First-principles data

When Zn on a lattice site complexed with Fe at an interstitial site (Zn_{Si}–Fe_{i}) in elemental silicon-I (charge 0, spin 2, about Cs symmetry, nucleus: Si with 3 Si at 2.34 to 2.35 Å, 1 Zn at 2.43 Å and 1 Fe at 2.74 Å, 2.74 Å from the atom with the most spin) is calculated with r2SCAN on HSE06 geometries, the N↑ − N↓ in the atom's Voronoi cell is 0.061 electrons.
When a C-for-O substitution (C_{O}) in quartz (silicon(IV) oxide) (P3_221) (charge +1, spin 1/2, about C1 symmetry, nucleus: Si with 3 O at 1.61 to 1.64 Å and 1 C at 1.85 Å, 1.85 Å from the atom with the most spin) is calculated with PBEsol on HSE06 geometries (remark: this charge is never the stable one), the N↑ − N↓ in the atom's Voronoi cell is 0.029 electrons.
When a C vacancy defect complexed with H at an interstitial site (v_{C}–H_{i}) in 4H-carborundum (4H polytype, charge 0, spin 1/2, on the quasi-cubic site of C, about Cs symmetry, nucleus: Si with 4 C at 1.88 to 1.90 Å, 3.14 Å from the atom with the most spin) is calculated with r2SCAN on HSE06 geometries, the N↑ − N↓ in the atom's Voronoi cell is 0.005 electrons.
When a Pt-for-Si substitution (Pt_{Si}) in beta-trisilicon tetranitride (charge -1, spin 1/2, about C1 symmetry, nucleus: Pt with 4 N at 1.97 to 2.12 Å, part of the defect and with the most spin) is calculated with r2SCAN on HSE06 geometries, the N↑ − N↓ in the atom's Voronoi cell is 0.527 electrons.
We ran PBEsol on HSE06 geometries on a Ti-for-Hf substitution complexed with an O vacancy defect (Ti_{Hf}–v_{O}) in monoclinic hafnium(IV) oxide (charge +1, spin 1/2, on the O site with 3 Hf at a mean 2.08 Å, about C1 symmetry, nucleus: Hf with 6 O at 2.00 to 2.21 Å, 3.56 Å from the atom with the most spin) and found that its N↑ − N↓ in the atom's Voronoi cell is 0.046 electrons.